Formula  Symmetry  Case  Functional  Remark  Result
ordered Si₀.₅Ge₀.₅  Imm2  -  PBEsol  -  bulk modulus 78 GPa
CdLi₂SiTe₄  I4̄  -  r2SCAN  -  hole mass (harmonic mean over directions) 0.452 m_e
ordered Ga₀.₅Al₀.₅Bi  R3m  -  PET-OMat-S (machine-learned potential)  -  volume 33.8 Å³ per atom
MgZrAs2  R-3m  -  PBEsol  -  volume 20.3 Å³ per atom
CdCl2-type MgCl₂  -  at 2 GPa  PBE+D3(BJ)  without LO-TO splitting  top optical phonon 357 cm⁻¹
IrPt2NiGe2  P-4m2  -  SevenNet-l3i5 (machine-learned potential)  -  energy of formation -0.31 eV per atom
BaSrZr2O6  P4/mmm  at 8 GPa  PBE  -  change in volume -4.665 %
Sn₂ScKO₆  Pmm2  -  PBE  -  calculated band gap 1.45 eV